{"compound": "Ga3AlN3P", "space_group": "#156", "system": "+3% shear deformation between [11-20] and [1-100]", "method": "PBEsol", "DOS within ~0.4 eV of EF [states/eV per atom]": 0.064, "energy difference ΔE with respect to the unstrained lattice [meV atom⁻¹]": 2.845, "shear stress σs [GPa]": 2.375}
{"compound": "Ni7Si4", "space_group": "#187", "system": "under biaxial strain of -1.5% in the (0001) plane", "method": "PBEsol", "DOS within ~0.4 eV of EF [states/eV per atom]": 0.460, "energy difference ΔE with respect to the unstrained lattice [meV atom⁻¹]": 8.009, "mean in-plane stress σ∥ (positive = tensile) [GPa]": -7.596}
{"compound": "InAl5N5P", "space_group": "P3m1", "method": "PBEsol", "DOS within ~0.4 eV of EF [states/eV per atom]": 0.102}
{"compound": "Co3NiSi8", "space_group": "Pm-3m", "method": "AM05", "DOS within ~0.4 eV of EF [states/eV per atom]": 0.291}
{"compound": "Sn2Si5", "space_group": "#74", "system": "at the lattice parameters of Ge2Si5", "method": "rSCAN", "DOS within ~0.4 eV of EF [states/eV per atom]": 0.104}
{"compound": "Au2In6Sn", "space_group": "P-3m1", "system": "P-3m1 order with 33% unlike pairs", "method": "PBE", "remark": "doubtful", "DOS within ~0.4 eV of EF [states/eV per atom]": 0.334}
{"compound": "VNbO4", "space_group": "#14", "system": "ferromagnetic", "method": "PBEsol", "DOS within ~0.4 eV of EF [states/eV per atom]": 0.448, "spin polarization P close to the Fermi level [%]": 79.16, "max. atomic spin moment ms [μ_B]": 1.364}
{"compound": "ScTaC2", "space_group": "#166", "method": "PBEsol", "DOS within ~0.4 eV of EF [states/eV per atom]": 0.159}
{"compound": "W5MoN6", "space_group": "P-6m2", "system": "at 10 GPa", "method": "PBE", "DOS within ~0.4 eV of EF [states/eV per atom]": 0.515}
{"compound": "MgCo6Si4Ge2", "space_group": "#156", "method": "r2SCAN", "DOS within ~0.4 eV of EF [states/eV per atom]": 0.409}
{"compound": "Pb2Si4C3Ge3", "space_group": "P3m1", "system": "at 0.5 GPa", "method": "rev-vdW-DF2", "DOS within ~0.4 eV of EF [states/eV per atom]": 0.218}
{"compound": "AuCuSn2", "space_group": "#12", "method": "SCAN", "DOS within ~0.4 eV of EF [states/eV per atom]": 0.323}